Simulation summary

Compound & Space group & Theory & Enthalpy of formation [eV/atom] \\
\hline
HoY$_2$O$_4$I & P4/mmm & DFT-r2SCAN & -3.51 \\
Zn3Hg4STe6 & R3m & DFT-PBEsol & -0.22 \\